Simulation summary

Task: estimate the r²SCAN result for Ta4W3Mo4 (space group C2/m).
Answer: average Bader volume of Ta 15.4 Å3, average Bader volume of W 18.0 Å3 and average Bader volume of Mo 16.3 Å3

Task: estimate the r2SCAN+U result for V5W(PO4)6 (space group P1).
Answer: average Bader volume of V 9.5 Å3, average Bader volume of W 9.8 Å3, average Bader volume of P 2.8 Å3 and average Bader volume of O 15.2 Å3

Q: What does r²SCAN give for SrDy2S4 (space group Pnma) (remark: 4f levels left out)?
A: The first-order pressure coefficient of the electronic gap is -50.9 meV/GPa, the theoretical band-gap deformation potential dE_g/d ln V is 3.19 eV, the theoretical logarithmic volume derivative of the minimum direct bandgap is 3.19 eV and the bulk modulus −V(∂P/∂V) is 62.8 GPa.

Q: What does r²SCAN give for YSc2Al2 (space group Cmcm)?
A: The density of states at the Fermi energy is 0.62 per eV per atom.

Task: estimate the r²SCAN result for Sc5NCl8 (space group C2/m) (remark: metallic, and in good metals electrons carry most of the heat).
Answer: ratio of bulk modulus to shear modulus 1.40, compressional wave velocity 4.95 km s⁻¹, S-wave velocity VS 3.00 km s⁻¹, average sound velocity 3.31 km s⁻¹, Debye temperature 359 K and minimum lattice thermal conductivity 0.81 W/m·K

Task: estimate the r²SCAN result for Mg8RuZn2 (space group C2/m).
Answer: interband contribution to ε2 at 0.5 eV 116, interband contribution to ε2 at 0.75 eV 64, interband contribution to ε2 at 1 eV 41, interband contribution to ε2 at 1.25 eV 32, interband contribution to ε2 at 1.5 eV 30 and interband contribution to ε2 at 2 eV 24

Task: estimate the r²SCAN result for MgIn (space group I41/amd).
Answer: Drude plasma frequency 8.33 eV, r.m.s. Fermi speed 12.8 ×10⁵ m/s, interconnect figure of merit ρλ 9.43 ×10⁻¹⁶ Ω m², smallest intraband plasma frequency 8.03 eV, Drude plasma energy (maximum over directions) 8.90 eV and resistivity–mean free path product along the best axis 8.67 ×10⁻¹⁶ Ω m²

Q: What does r2SCAN+rVV10 give for Y4SiTe2Se (space group P2/m)?
A: The 4d-projected local density of states at the Fermi level per eV per yttrium atom is 0.60, the 3p-projected local density of states at the Fermi level per eV per silicon atom is 0.094, the 5s-projected local density of states at the Fermi level per eV per tellurium atom is 0.003, the 5p-projected local density of states at the Fermi level per eV per tellurium atom is 0.083 and the 4p-projected local density of states at the Fermi level per eV per selenium atom is 0.050.

Task: estimate the r²SCAN result for TaCo2Zn (space group Fm-3m).
Answer: total magnetic moment per atom 0.00 μB per atom

Q: What does HSE06 give for CsTl2AgBr4 (space group Cmcm)?
A: The theoretical bandgap is 3.30 eV.

Task: estimate the r²SCAN result for V2AlN (space group P63/mmc).
Answer: reflectivity (450 nm) 50 %, reflectivity (550 nm) 47 %, reflectivity (633 nm) 50 % and reflectivity (650 nm) 51 %

Q: What does r²SCAN give for LaFe2Al10 (space group Cmcm)?
A: The site-averaged Fe spin moment (incl. induced contributions) is 0.75 Bohr magnetons.